DFT results

[DFT-r2SCAN] InGaZnO4 with an amorphous structure, Ga atom (bonded to 4 O; 3.84 Å from the defect) at interstitial H (charge -1; as H on metal; nearest metals Zn at 1.7 Å, In at 2.1 Å, Zn at 2.9 Å, Ga at 3.0 Å and In at 3.2 Å) (remark: not checked against measurements; a learned potential made the glass; usually not the lowest form at this charge; includes a lasting rearrangement of the glass; without the cell's charged background, about 0.2 eV higher per unit of positive charge; with the core hole its sign may differ): initial-state Ga 1s core-level binding energy shift relative to the Ga average in the defect-free film = 0.21 eV, initial-state Ga 1s core-level binding energy shift relative to the same atom in the defect-free structure = 0.12 eV
[r²SCAN on HSE06 geometries] alpha-quartz O2Si in No. 154, Sc on the Si site (ScSi), charge 0, spin 1/2, about C1 symmetry, nucleus: Si with 4 O at 1.59 to 1.67 Å, 1.67 Å from the atom with the most spin (remark: HSE06, which gave the structure, may spread the hole too far; the isotropic part lacks core polarization): isotropic HFCC of ²⁹Si = 31.2 MHz, b(²⁹Si) (A∥ = a + 2b) = -0.67 MHz
[RPBE//rev-vdW-DF2] reaction Ru(C2H5)Cp(CO)2* → Ru(C2H5)(CO)2* + (Cp)* on Ru(0001) precovered with 7.5 NH per nm², supercell area of 1.59 nm² (remark: the reactant is unbound in this method, so this means little): forward barrier Ea,fwd, referenced to the adsorbed reactant = 1.09 eV
[r²SCAN+rVV10] unsupported (101) nanosheet comprising 8 cationic layers of orthorhombic Pca21-HfO2, polar axis c, with 1 × (O²⁻ added on the positive face and O²⁻ taken off on the negative face) per 36 Å² cell (remark: not checked against measurements): percentage change from bulk in the separation of cation layers 7 and 8 (labelled from the positively polarised face) = -6.4 %